First-principles data

Task: estimate the r2SCAN result for a Zn atom (bonded to 4 O; 2.37 Å from the defect) at interstitial H (charge -1; as H on metal; nearest metals Ga at 1.6 Å, Zn at 2.4 Å, Zn at 2.4 Å, Zn at 2.8 Å and In at 3.0 Å) in low-density amorphous InGaZnO$_{4}$ (5.24 g/cm³) (remark: not checked against measurements; a learned potential made the glass; usually not the lowest form at this charge; without the cell's charged background, about 0.2 eV higher per unit of positive charge; with the core hole its sign may differ).
Answer: initial-state ΔBE(Zn 1s) vs. the Zn mean in the defect-free film -0.35 eV and initial-state Zn 1s core-level binding energy shift relative to the same atom in the defect-free structure -0.13 eV